DFT results

Formula	Space group	Method	Result
HfMn2S4	P4122, tetragonal	r²SCAN	average QTAIM charge of Mn 1.27 e; average QTAIM charge of Hf 2.28 e; average QTAIM charge of S -1.21 e
Y3Rh8Zn	R3m	r²SCAN	average QTAIM charge of Y 1.70 e; average QTAIM charge of Rh -0.68 e; average QTAIM charge of Zn 0.33 e
RaNiOsO6	P312	r²SCAN+U	average QTAIM charge of Ra 1.76 e; average QTAIM charge of Ni 1.40 e; average QTAIM charge of Os 2.92 e; average QTAIM charge of O -1.01 e
SmMn2Si2	I4/mmm	r²SCAN	average QTAIM charge of Sm 1.54 e; average QTAIM charge of Mn 0.31 e; average QTAIM charge of Si -1.09 e
Ga14AgMg	P4/mmm, tetragonal	r²SCAN	average QTAIM charge of Mg 1.56 e; average QTAIM charge of Ag -0.19 e; average QTAIM charge of Ga -0.10 e
In2CoSc5	Pbam, orthorhombic	r²SCAN	average QTAIM charge of Sc 1.30 e; average QTAIM charge of Co -2.33 e; average QTAIM charge of In -2.09 e
orthorhombic VLi3F6	-	r²SCAN+U	average QTAIM charge of Li 0.92 e; average QTAIM charge of V 2.12 e; average QTAIM charge of F -0.81 e
Mn2UGe2	I4/mmm, tetragonal	r²SCAN	average QTAIM charge of U 1.46 e; average QTAIM charge of Mn 0.41 e; average QTAIM charge of Ge -1.14 e
MnSrP2O7	P21/c, monoclinic	r²SCAN+U	average QTAIM charge of Sr 1.72 e; average QTAIM charge of Mn 1.59 e; average QTAIM charge of P 3.87 e; average QTAIM charge of O -1.58 e
PtLa5Te4	I4/mmm, tetragonal	r²SCAN+rVV10	average QTAIM charge of La 1.52 e; average QTAIM charge of Pt -1.94 e; average QTAIM charge of Te -1.41 e
PuUBa2O6	I4/m, tetragonal	r²SCAN+U	average QTAIM charge of Ba 1.57 e; average QTAIM charge of U 2.75 e; average QTAIM charge of Pu 2.09 e; average QTAIM charge of O -1.33 e
MoP2O8	P21212, orthorhombic	r²SCAN+rVV10	average QTAIM charge of Mo 2.80 e; average QTAIM charge of P 3.91 e; average QTAIM charge of O -1.33 e